Calculated properties

According to rVV10, AuBiPCl (R3m, No. 160) has a volume of 26.8 A^3/atom.